DFT-PBEsol run on tetragonal BaMgBiH (space group P4/nmm) finished: Debye temperature from elastic constants = 220.9 K
r²SCAN+SOC run on orthorhombic Mg5La6Ag (space group Cmmm), neutral Ag-on-La antisite (AgLa) (14-fold site), 36-atom supercell finished: N(E) within ~0.4 eV of EF = 0.995 states/eV per atom